First-principles data

Task: estimate the r²SCAN result for a (100)-oriented Rh₆CuIn₃Ga₂ surface (Cmmm, No. 65).
Answer: work function 4.62 eV

Q: What does r2SCAN+rVV10 give for antiperovskite Sr₃PbO (Pm3̄m, No. 221)?
A: The net moment is 0.00 μB per atom.

Task: estimate the r²SCAN result for He in an interstitial position in MnNi₇ (Fm3̄m, No. 225).
Answer: binding energy of one added He atom -4.49 eV, volume that one added He atom takes up 8.4 Å³ and change of the cell's net moment with one He atom added 0.40 μB

Task: estimate the r²SCAN result for Mn₃Ge₅ (P4̄n2, No. 118).
Answer: energy of the cheapest swap of two unlike atoms 1.68 eV

Q: What does r2SCAN+rVV10 give for K₃AlSe₃ (P2₁/c, No. 14)?
A: The volume is 30.2 Å³ per atom.

Task: estimate the r²SCAN result for ZrNiIr (Imma).
Answer: shear modulus 97 GPa and Young's modulus 253 GPa

Task: estimate the r2SCAN+rVV10 result for KCdBr3 (C2/c).
Answer: computed band gap 2.17 eV

Q: What does r²SCAN give for Zr₂CdIn (Cmmm, No. 65)?
A: The energy of formation is -0.30 eV per atom.

Task: estimate the HSE06 result for TlCa₂Cl₅ (P2₁/c, No. 14).
Answer: computed least direct gap 5.15 eV

Q: What does r2SCAN with the RPA's correction give for a neutral Pd vacancy in NaPd2Ag (I4/mmm)?
A: The energy of a vacancy of Pd with the RPA's correction is 0.85 eV.

Q: What does DD-r2SCANH with spin-orbit coupling give for AgHgS (C2/m, No. 12)?
A: The excess of the least direct gap over the band gap by DD-r2SCANH is 0.17 eV.

Q: What does r2SCAN+D4 give for TaPtTe₅ (Pmma, No. 51)?
A: The energy of formation is -0.38 eV per atom.

Q: What does r²SCAN give for Zr₄CN₃ (Pm3̄m, No. 221)?
A: The shear modulus is 172 GPa and the Young's modulus is 421 GPa.

In the lab, LiSrGaN2 (monoclinic) shows a density of 4.914 g/cm³ (173 K, calculated from X-ray cell).
Task: estimate the r²SCAN result for LiSrGaN₂ (C2/m, No. 12).
Answer: density 4.93 g/cm³, energy above competing phases -13 meV/atom and cohesive energy 3.91 eV/atom

Q: What does r²SCAN give for GdHfRh₂ (P4/mmm, No. 123) (remark: the magnetic order is undecided)?
A: The net moment is 1.82 μB per atom.

Q: What does RPA on RPBE's orbitals, for r2SCAN's lowest face give for rock-salt HfN?
A: The surface energy by the RPA is 1.92 J/m².

Q: What does r2SCAN+rVV10 give for full-Heusler Fe₂TiSi?
A: The volume is 11.2 Å³ per atom.

Q: What does r²SCAN give for He in an interstitial position in beta-Nb₂C?
A: The binding energy of one added He atom is -3.07 eV, the volume that one added He atom takes up is 2.3 Å³ and the change of the cell's net moment with one He atom added is 0.00 μB.

Q: What does HSE06 give for Cu₂BeGeSe₄ (I4̄2m, No. 121)?
A: The computed least direct gap is 0.81 eV.

Task: estimate the r²SCAN result for Sr24Hf5ZrO36 (P-3).
Answer: energy of formation -3.21 eV per atom

Task: estimate the HSE06 result for Ag2ZrTeO6 (R-3).
Answer: computed band gap 3.53 eV

Task: estimate the r2SCAN+rVV10 result for Ga2GeTe4 (I-4).
Answer: energy of formation -0.18 eV per atom

Q: What does r²SCAN give for a (101̄0)-oriented SrNi₂Al₉ surface (P6/mmm, No. 191) (nonmagnetic calculation)?
A: The work function is 3.56 eV.

Q: What does r²SCAN give for a (112)-oriented LaAl₄ surface (I4/mmm, No. 139)?
A: The surface energy is 0.77 J/m².